Calculated properties

* trigonal gallium uranium oxide (Ga2UO6) (P-31m): r²SCAN+U four-phonon scattering fraction for heat-carrying modes at 300 K from the Boltzmann transport equation with r2SCAN+U 2.6 %
* orthorhombic Cu2NiTeO6 (Ibca), temperature: 300: r²SCAN+U four-phonon scattering fraction for heat-carrying modes at 300 K from the Boltzmann transport equation with r2SCAN+U 22.6 %, Λ50 (r2SCAN+U phonon BTE, 300 K) 6.6 nm